DFT results

rhombohedral ordered RbCd1.5Zn0.5F6 (R-3m, #166)
functional: HSE06
sizes of the largest moments within atomic spheres (Zn): 0.23 μB
sizes of the largest moments within atomic spheres (F): 0.15 μB
sizes of the largest moments within atomic spheres (Cd): 0.10 μB

orthorhombic perovskite copper(II) selenite
functional: r2SCAN shifted to the HSE06 gap
refractive index at long wavelengths: 2.10
electronic permittivity: 4.42
refractive index at 589 nm: 2.18
birefringence at long wavelengths: 0.156
birefringence at 589 nm: 0.186
Abbe number: 18

triclinic F2 K9 O32 Si12 Y3 (P-1, #2)
functional: r2SCAN
electron mass (at 9° from the normal to the ac plane): 0.52 m_e
electron mass (at 5° from [10−1]): 0.53 m_e
electron mass (at 27° from [101]): 0.54 m_e

Am(HF)(BF4)2F (P21/m)
functional: r2SCAN shifted to the HSE06 gap
refractive index at long wavelengths: 1.41
electronic permittivity: 2.00
refractive index at 589 nm: 1.42
birefringence at long wavelengths: 0.015
birefringence at 589 nm: 0.020
Abbe number: 54

monoclinic Cl6 Hg1 Ir1 (C2, #5)
functional: r2SCAN+rVV10
nearest neighbours (Ir–Cl): 2.31 Å
nearest neighbours (Hg–Cl): 2.65 Å

orthorhombic As2 Rb2 Sn1 (Ibam, #72)
functional: r2SCAN+rVV10
electron density of states mass: 0.23 m_e
effective density of conduction states at 300 K: 2.8e+18 per cm³
distance to the next conduction band: 0.63 eV
hole mass: 1.3 m_e
hole density of states mass: 1.4 m_e
effective density of valence states at 300 K: 4.3e+19 per cm³

hexagonal Ga2 Sc1 (P6/mmm, #191)
functional: r2SCAN
interband ε2 (3 eV): 18
interband ε2 (5 eV): 10

monoclinic Ga1 Mg8 Pd2 (Cm, #8)
functional: r2SCAN
formation energy: -0.3 eV per atom

rhombohedral I8 K3 Na3 V1 (R-3m, #166)
functional: r2SCAN with spin–orbit coupling
orbital moments (spins along c, V): 0.015 μB
orbital moments (spins along a, V): 0.013 μB

orthorhombic As1 Pd1 Pt2 (Cmcm, #63)
functional: r2SCAN
electrons per atom (filled shells, As 4p): 3.3
band centre from the Fermi level (filled shells, As 4p): -5.86 eV

orthorhombic Ca2 Pd1 Rh1 Zn1 (Imm2, #44)
functional: r2SCAN
mean Bader charge (Ca): 1.33 e
mean Bader charge (Rh): -1.34 e
mean Bader charge (Pd): -1.20 e
mean Bader charge (Zn): -0.12 e

orthorhombic In1 O1 Sc3 (Cmcm, #63)
functional: r2SCAN
electrons per atom (filled shells, O 2p): 5.0
band centre from the Fermi level (filled shells, O 2p): -6.51 eV